Simulation summary

Formula; Space group; System; Theory; Result
LaLuGa2O6; Ibca; -; r2SCAN; "mass per unit volume 7.13 g/cm³; atomization energy per atom 6.06 eV per atom"
CuZnGaS3; C222; (031) surface; r2SCAN; specific surface energy 0.58 J/m²
hexagonal WMo4TcC6; P-62m, No. 189; -; r2SCAN; incompressibility 377 GPa
rhombohedral Ge3MoN4; R3m, No. 160; -; r2SCAN; formation energy from the elements -0.13 eV per atom
Nb3Al2C; P4132; -; r2SCAN; average volume per atom 14.9 Å³/atom
tetragonal KNaSe2; P-42_1m, No. 113; -; r2SCAN+rVV10; "mass per unit volume 2.74 g/cm³; atomization energy per atom 2.79 eV per atom"
triclinic ZnSnSiO5; P-1, No. 2; -; r2SCAN+rVV10; formation energy from the elements -2.25 eV per atom
orthorhombic NiPdGe; Pnma, No. 62; -; r2SCAN; net magnetization 0.00 Bohr magnetons per atom